DFT results

[r2SCANh] Cs₂LiTaO₄ (Fddd): mean atomic volume = 21.6 Å3/atom